Mn5Ti4Hf [P4/mmm, no. 123] was studied in r2SCAN, where its Curie temperature equals 891 K, its magnetic ordering temperature in the mean-field approximation equals 1120 K, its asymptotic Curie temperature equals 1090 K, its magnon bandwidth equals 580 meV, its spin wave stiffness D equals 901 meV Å² and its exchange stiffness A equals 17 pJ/m. Within r2SCAN, the 197Au Mössbauer spectrum of Au2AgBa8P [P2/m, no. 10] is found to have a Mössbauer quadrupole splitting of gold of -0.83 mm/s, a main component V_zz of the EFG tensor at Au of -7.08 ×10²¹ V/m² and an EFG asymmetry parameter η at the Au site of 0.80. Within r2SCAN, the 189Os Mössbauer spectrum of Rb2K2OsO4 [C2/m] is found to have a nuclear quadrupole coupling constant of osmium of 22.07 mm/s, a main component V_zz of the EFG tensor at Os of 31.0 ×10²¹ V/m² and an EFG asymmetry parameter η at the Os site of 0.05. V2TlCl8 [C2/m, no. 12] was studied in HSE06, where its calculated electronic band gap equals 0.35 eV. FeNi3 [R-3m] was studied in r2SCAN+SOC, where its Fe orbital moment for magnetization along the c axis equals 0.056 μB and its orbital moment μ_L of Fe for spins parallel to the a axis equals 0.049 μB. C12H16Te2 [P21] was studied in r2SCAN+rVV10, where its average QTAIM charge of C equals -0.12 e. MgBe2Te3 [Cc] was studied in r2SCAN and r2SCAN+rVV10 (remark: signs depend on the cell's orientation), where its electro-optic coefficient r42 equals -0.19 pm/V, its electro-optic coefficient r53 equals 0.07 pm/V, its electro-optic coefficient r31 equals -0.06 pm/V and its electro-optic coefficient r33 equals -0.01 pm/V. A V_{Mg} center in magnesium imide (MgNH) [P6/m, no. 175] (6j site at (0.07, 0.43, 0)) was studied in r2SCAN with HSE06 band edges, where its charge-state transition level (-/2-) referenced to the VBM equals 2.53 eV and its charge-state transition level (-/2-) under the CBM equals 0.98 eV. Within r2SCAN, VLa2BaN4 [Cmcm, no. 63] is found to have a Curie temperature of 49 K. Cu3SrP2 [C2/m, no. 12] was studied in r2SCAN, where its elastic constant C35 equals 12.8 GPa. Within r2SCAN, Ca2Sr7Ba2 [C2/m, no. 12] is found to have a N(E_F) of 0.62 per eV per atom and an unrenormalized Sommerfeld coefficient γ_0 of 15.9 mJ/(mol K²). Within r2SCAN with HSE06 band edges, a Sb_{Ge} center in Ca2Ge7O16 [P-4b2, no. 117] (Wyckoff position 8i (0.07, 0.19, 0.49), at the chemical potential limit that most favours the defect) (remark: further charges may be stable) is found to have an E_form (E_F at midgap) of 0.44 eV. Pu2CeRb3S6 [C2/m, no. 12] was studied in HSE06, where its calculated electronic band gap equals 2.45 eV. The 193Ir Mössbauer spectrum of AlIr2La2 [Cmce, no. 64] was studied in r2SCAN, where its Mössbauer quadrupole splitting of iridium equals -4.22 mm/s, its main component V_zz of the EFG tensor at Ir equals -27.1 ×10²¹ V/m² and its EFG asymmetry parameter η at the Ir site equals 0.22. Within r2SCAN with HSE06 band edges, an O_{i} center in ζ-niobia (defect formation energy minimized over growth conditions) is found to have a formation energy (charge +2, Fermi level at VBM) of -0.01 eV and a formation energy (charge +1, Fermi level at VBM) of 1.12 eV. RbNa2Au3P2 [R-3m] was studied in r2SCAN, where its main component V_zz of the EFG tensor at Au equals -47.4 ×10²¹ V/m², its EFG asymmetry parameter η at the Au site equals 0.03, its magnitude of the Au quadrupole coupling constant equals 627 MHz and its highest Au NQR frequency equals 313 MHz.